Simulation summary

cubic Y2O3 (space group Ia-3), Sc on Y's site, on the Y site with 6 O neighbours at a mean 2.28 Å, net spin 1 μB at charge +1 and 0 μB at charge 0 | DD-r2SCAN (remark: such values missed their lab check) | E$_{em}$ for electron capture at q = +1 (vertical, if radiative) 4.37 eV
zinc-blende CdS, scandium incorporated on the cadmium sublattice, with the pure elements as reservoirs | r2SCAN with HSE06 band edges (remark: not checked against measurements) | formation energy (E$_F$ = E$_g$/2) -3.17 eV | favored charge state for the Fermi level at the gap center 1 e